First-principles data

Within DFT (PBEsol), a free-standing 2D crystal of PtS2 in P-3m1, #164 (3-layer) (remark: doubtful: it includes the strain energy of another functional's geometry) is found to have an energy of cleavage of 0.1 J/m².
Within WC, the neutral Sn vacancy in Au5CuSn6 in R-3, #148 (24 atoms per supercell) is found to have an electronic density of states near the Fermi level (within about 0.4 eV) of 0.369 states/eV per atom.
The neutral Al vacancy (site 3 of 3) in Al3Ta3N8 in Pm, #6 (42 atoms per supercell) was studied in DFT (PBEsol), where its mean radial shift ⟨Δr⟩ of the defect's first neighbours (negative if inward) equals 0.248 Å and its largest displacement of a host atom equals 0.416 Å.
A (100)-oriented surface of TiO2-II (9.1 Å thick film) was studied in DFT (PBE), where its conduction band minimum below the vacuum level equals 5.3 eV. As measured, TiO2 (phase not stated) has an electron affinity of 3.9 eV.
A (100)-oriented surface of PdNiGe2 in Pmn21, #31 (5.3 Å thick film) was studied in DFT (PBE), where its electronic density of states near the Fermi level (within about 0.4 eV) equals 0.478 states/eV per atom.
MgCN2 in C2/m was studied in DFT (PBEsol), where its static dielectric constant equals 8.
Within r2SCAN+rVV10, Bi-site Ge (next to 2 S and 4 Te) in Bi4Sb2STe8 in P-1, #2 (1 of 8 replaced) is found to have an energy of substitution of 0.9 eV.
Within PBE+D3(BJ), a sheet of Bi2Sb2S3Te3 in C2/m (2 layers) is found to have an E_vac − E_VBM of 5.2 eV.
A (001)-oriented surface of tetragonal WSi2 (3.9 Å thick film) was studied in DFT (PBEsol), where its surface formation energy equals 2.7 J/m².
The neutral Mo vacancy in ordered W0.5Mo0.5N in P63/mmc, #194 (32 atoms per supercell, pure elements as reference) was studied in DFT (PBE) (remark: doubtful: it includes the strain energy of another functional's geometry), where its defect formation energy equals -0.8 eV.
Cu in Fm-3m, #225 was studied in DFT (PBE), where its electronic density of states near the Fermi level (within about 0.2 eV) equals 0.294 states/eV per atom and its avg. Fermi velocity v_F equals 11.04 10⁵ m/s.
Within DFT (PBE), the (101) surface of Cu2TlSe2 in I4/mmm (7.3 Å film) (remark: doubtful: it includes the strain energy of another functional's geometry) is found to have a surface formation energy of 0.3 J/m².
Within r2SCAN+rVV10, Ta-site Hf (6-fold site) in Ta2VN3 in P-6, #174 (Hf doping level: 25%) is found to have an electronic density of states near the Fermi level (within about 0.4 eV) of 0.181 states/eV per atom.
Within r2SCAN meta-GGA, a (010)-oriented surface of ordered Mg0.25Zn0.75O in Cm, #8 (6.5 Å thick film) is found to have a conduction band minimum below the vacuum level of 3.8 eV.
Within PET-OMat-S (machine-learned potential), a neutral Cd antisite on the Mg site in ordered Mg0.5Cd0.5Se in R3m, #160 (28 atoms per supercell, pure elements as reference) is found to have a defect formation energy of 1.2 eV.
Within r2SCAN meta-GGA, the (11-20) surface of Y2C electride in R-3m (7.2 Å film) is found to have an electronic density of states near the Fermi level (within about 0.2 eV) of 0.738 states/eV per atom.